{"formula": "adsorbate-free Mo(110)", "case": "Mo atom (in MoO2; bonded to 2 O, and to 4 Mo of the surface) of the adsorbed product of the step MoO2Cl* → MoO2* + Cl* (earlier: MoO2Cl2 dissociates at its bond to Cl), coverage 0.89 per nm²", "xc": "r2SCAN+rVV10", "remark": "the product may have lower forms", "shortest bond length Mo-O [Å]": 1.93, "longest bond length Mo-O [Å]": 2.03, "shortest bond length Mo-Mo (to the surface) [Å]": 2.50, "longest bond length Mo-Mo (to the surface) [Å]": 3.26, "height above the adsorbate-free surface's top heavy atom [Å]": 1.9}
{"formula": "amorphous-phase InGaZnO₄", "case": "Zn atom (bonded to 4 O and 1 H; to 4 O without the defect; 2.02 Å from the defect) at interstitial H (charge -1; as H on metal; nearest metals In at 1.8 Å, Zn at 2.0 Å, In at 2.2 Å, In at 2.7 Å and Zn at 2.8 Å)", "xc": "HSE06 on r2SCAN geometries", "remark": "such values missed their lab check; a learned potential made the glass; usually not the lowest form at this charge", "quadrupole coupling C_Q of ⁶⁷Zn [MHz]": 24.4}
{"formula": "amorphous phase of In-Ga-Zn-O with 1:3:2 cation stoichiometry", "case": "Ga atom (bonded to 5 O; 3.82 Å from the defect) at an O vacancy holding two H (charge +2; as one H on metal and a hydroxyl; the missing O was bonded to 2 Ga and 1 Zn; nearest metals Ga at 1.9 Å, Ga at 2.0 Å, Zn at 2.9 Å, Ga at 3.3 Å and Ga at 3.3 Å)", "xc": "LAK on r2SCAN geometries", "remark": "such values missed their lab check; a learned potential made the glass", "quadrupole coupling C_Q of ⁷¹Ga [MHz]": 25.4}
{"formula": "amorphous HfO₂ with 6.7 OH per 100 Å² of surface", "case": "reaction C4H10N* + H2O → BuNH2 + OH* at a full inhibitor layer of butylamine (bound by BuNH2 + OH* → C4H10N* + H2O; 4.2 per nm²), 1.19 nm² cell, gas at 10 Pa", "xc": "transition-state theory on rev-vdW-DF2//r2SCAN+rVV10", "remark": "r2SCAN+rVV10 missed its lab check on layers' densities and losses; a higher saddle may lie on the way; a lower path may exist; an unconfirmed saddle; one patch of a glass that a learned potential made; with estimated vibrations", "Arrhenius activation energy of the reaction from the adsorbed state (250 °C) [eV]": 1.03, "log10 of the rate constant of the reaction from the adsorbed state in s⁻¹ (250 °C)": 5.8, "log10 of the reverse rate constant in s⁻¹ (250 °C)": 7.6, "log10 of the reaction probability per collision (250 °C)": -4.5}
{"formula": "Ga in place of one Cu atom 3.5 Å below the Al-terminated θ-CuAl2(001) surface", "xc": "rev-vdW-DF2", "height of Ga above the clean surface's top atoms [Å]": -3.39, "displacement of Ga from the lattice site [Å]": 0.07, "distance from Ga to the nearest Cu [Å]": 2.44, "distance from Ga to the nearest Al [Å]": 2.66, "Bader charge of Ga [e]": -1.38, "largest displacement of a host atom [Å]": 0.14}
{"formula": "AlCp adsorbed on Al/Rh-terminated RhAl(110)", "xc": "detailed balance with unit sticking on rev-vdW-DF2", "remark": "this method missed its lab check on binding energies", "log10 of the desorption rate constant in s⁻¹ (200 °C)": -15.8, "log10 of the desorption rate constant in s⁻¹ (300 °C)": -10.2, "log10 of the desorption rate constant in s⁻¹ (400 °C)": -6.4}
{"formula": "gas-phase reaction Sn(OMe)4 + H2O → Sn(OH)(OMe)3 + MeOH", "xc": "transition-state theory on ωB97M-V//PBE0-D3(BJ)", "remark": "not checked against measurements; the saddle lies below the separated products; the reactants first form a complex; the barrier from the reactants' complex may be much higher", "log10 of the rate per molecule in s⁻¹ under 100 Pa of the co-reactant (200 °C)": 3.4, "log10 of the rate per molecule in s⁻¹ under 100 Pa of the co-reactant (300 °C)": 3.2, "log10 of the rate per molecule in s⁻¹ under 100 Pa of the co-reactant (400 °C)": 3.1}
{"formula": "reaction RuO(cymene)* → RuO* + cymene* on Ru(10-15)", "case": "cymene: p-cymene", "xc": "harmonic transition-state theory on rev-vdW-DF2", "remark": "this method missed its lab check on barriers; the path may not begin at the reactant's pose", "log10 of the backward rate constant in s⁻¹ (300 °C, per site at unit coverages)": 8.1}
{"formula": "aluminum replacing hafnium paired with a vacancy of oxygen at the 180-degree domain wall on (110) in polar orthorhombic (Pca21) Hf₀.₅Zr₀.₅O₂", "case": "with the tetragonal pattern reversed and the polar layers in register, cations ordered in planes that alternate along c, charge +1, defect at (0, 0, 0) and (0.25, -0.25, 0.25) of the non-polar parent's cell, 3-fold O site, one defect per 74 Å² of wall, wall moving with oxygen crossing the cation plane", "xc": "r2SCAN on r2SCAN+rVV10 geometries", "remark": "not checked against measurements; depends on the cell's width; an upper bound; uncorrected for its images' field, which can attract the wall", "barrier for the wall to step through the defect (easier direction) [eV]": 0.211, "barrier for the wall to step through the defect (harder direction) [eV]": 0.802, "highest overall climb for the wall to pass the defect (easier direction) [eV]": 0.929, "highest overall climb for the wall to pass the defect (harder direction) [eV]": 0.929}
{"formula": "F-decorated O vacancy near the interface of amorphous SiO₂ on amorphous InGaZnO₄ (interface model 2)", "case": "2.1 Å into the amorphous InGaZnO4 from interface 2", "xc": "hybrid DFT (HSE06)", "remark": "one site in one model; not checked against measurements", "binding energy (positive if bound) relative to a free F atom (charge +1 before and after) [eV]": 6.08}
{"formula": "CO/NiAl(110), Al/Ni-terminated surface", "case": "0.94 nm² cell", "xc": "r2SCAN+rVV10//rev-vdW-DF2", "remark": "not checked against measurements", "mean adsorption energy per adsorbate (negative if bound) (1.1 per nm²) [eV]": -1.47, "mean adsorption energy per adsorbate (negative if bound) (4.3 per nm²) [eV]": -1.47, "mean adsorption energy per adsorbate (negative if bound) (6.4 per nm²) [eV]": -1.45, "mean adsorption energy per adsorbate (negative if bound) (8.5 per nm²) [eV]": -1.41, "mean adsorption energy per adsorbate (negative if bound) (9.6 per nm²) [eV]": -1.30, "mean adsorption energy per adsorbate (negative if bound) (10.7 per nm²) [eV]": -1.22}
{"formula": "2H-AlN", "case": "C_N-Hᵢ complex, charge -1, spin 1/2, about Cs symmetry, nucleus: H with 1 C at 1.76 Å and 1 Al at 1.80 Å, part of the defect and with the most spin", "xc": "DD-PBE0 on HSE06 geometries", "remark": "this charge is never the stable one", "isotropic ¹H hyperfine coupling a [MHz]": 697, "axial ¹H hyperfine coupling b (A∥ = a + 2b) [MHz]": 6.09, "net spin on the atom (in its Voronoi cell) [electrons]": 0.393}
{"formula": "HfO₂ (polar orthorhombic Pca2₁) doped with Al on 18.8% of the cation sublattice and charge-balanced by vacancies on 4.69% of O sites", "case": "stress-free, one quasi-random Hf26Al6O61 cell, lowest unconstrained path found for polarization reversal in 32 formula units", "xc": "r2SCAN+rVV10", "remark": "the polar phase is strongly distorted", "volume per cation site (at the transition state) [Å³]": 32.59, "calculated band gap (at the transition state) [eV]": 4.49}
{"formula": "gas-phase dissociative ionization e⁻ + Hf(NHMe)(OMe)3 → Hf(NHMe)(OMe)2⁺ + OCH3 + 2 e⁻", "xc": "r2SCAN-D4//ωB97X-D3(BJ)", "remark": "not checked against measurements", "thermochemical threshold energy at 0 K [eV]": 10.65}
{"formula": "TiSi₂(131) surface step SiH₂Cl₂(ad) → SiH₂Cl(ad) + Cl(ad) (Strukturbericht C54, Si/Ti-terminated, cell edges a < b < c)", "xc": "rev-vdW-DF2", "remark": "not checked against measurements", "reaction energy (each species adsorbed separately) [eV]": -1.15}
{"formula": "TiCl4 adsorbed on GaN(10-10), with one OH on each top Ga and one H on each top N", "case": "coverage 1.01 per nm², intact", "xc": "ωB97M-V//r2SCAN+rVV10", "remark": "not checked against measurements", "adsorption energy (negative if bound) [eV]": -1.89}
{"formula": "amorphous indium-zinc oxide (1:5 In:Zn)", "case": "Zn atom (bonded to 5 O; 3.48 Å from the defect) at an O vacancy (charge +2; the missing O was bonded to 2 In and 2 Zn; nearest metals In at 1.8 Å, Zn at 2.2 Å, Zn at 2.5 Å, In at 2.9 Å and Zn at 3.2 Å)", "xc": "LAK on r2SCAN geometries", "remark": "such values missed their lab check; a learned potential made the glass", "quadrupole coupling C_Q of ⁶⁷Zn [MHz]": -22.0}
{"formula": "P42/nmc-phase Hf₀.₅Zr₀.₅O₂ whose cation sites are 3.12% Ca and whose O sites are 1.56% vacant, the vacancies compensating the dopant", "case": "clamped to the polar phase's (111) plane at -3% biaxial strain, in its own lowest orientation, one quasi-random Zr16Hf15CaO63 cell", "xc": "DFT (PBEsol)", "remark": "not checked against measurements; the tetragonal cell is distorted, and is tetragonal only on average", "mean optical permittivity": 5.10}
{"formula": "hydroxylated bixbyite In2O3(111), with 3.4 bridging OH per nm², after replacing 0.6 OH per nm² by F", "case": "1.78 nm² cell", "xc": "r2SCAN+rVV10", "mean Bader charge (added F bonded to 2 In) [e]": -0.80, "mean F-In bond length (added F bonded to 2 In) [Å]": 2.254}
{"formula": "F-covered Si(001)-2×1", "case": "reaction H(g) + F* → HF(g) (abstraction by a radical) at a surface Si atom, 2.36 nm² cell", "xc": "RPBE//r2SCAN+rVV10", "remark": "not checked against measurements", "reaction energy (from the separated reactants to the separated products) [eV]": -0.48}
{"formula": "amorphous phase of In-Ga-Zn-O with 5:1:6 cation stoichiometry", "case": "O atom (bonded to 2 In and 1 Ga; 2.51 Å from the defect) at interstitial H (charge -1; as H on metal; nearest metals In at 1.9 Å, In at 2.0 Å, In at 2.2 Å, Zn at 2.9 Å and In at 3.5 Å)", "xc": "HSE06 on r2SCAN geometries", "remark": "such values missed their lab check; a learned potential made the glass; usually not the lowest form at this charge; includes a lasting rearrangement of the glass", "quadrupole coupling C_Q of ¹⁷O [MHz]": 4.78}
{"formula": "vitreous HfSiO₄", "case": "one Ar atom, at one cell's lowest site, centred 3.01 Å from the nearest atom of the undisturbed glass, closest contact Ar to O 3.07 Å", "xc": "rev-vdW-DF2 on r2SCAN+rVV10 geometries", "remark": "not checked against measurements; a learned potential made the glass", "solution energy (from the free gas, negative if bound) [eV]": -0.17}
{"formula": "amorphous phase of In-Ga-Zn-O with 5:1:3 cation stoichiometry", "case": "O atom (bonded to 2 In, 1 Ga and 1 Zn; 3.12 Å from the defect) at an O vacancy holding two H (charge 0; as two H on metals; the missing O was bonded to 3 In and 1 Zn; nearest metals In at 1.9 Å, In at 2.5 Å, In at 2.5 Å, Zn at 2.6 Å and In at 3.6 Å)", "xc": "LAK on r2SCAN geometries", "remark": "such values missed their lab check; a learned potential made the glass; the sign means little, as η is near 1", "quadrupole coupling C_Q of ¹⁷O [MHz]": -1.28}
{"formula": "(0001)-oriented α-Al₂O₃ with a hydroxylated surface (15.3 bridging OH sites/nm²)", "case": "band of the bend of OH bonded to two Al (one mode per cell) at the reacting site before the step O-MoF5* + H2O → O-MoF4(OH)* + HF (earlier: MoF6 binds at O-H and loses F as HF), 1.4 nm² cell", "xc": "DFT (PBEsol)", "remark": "not checked against measurements; less sure, as it couples to atoms that were held", "infrared intensity (per cell, field normal to the surface) [km/mol]": 1.4}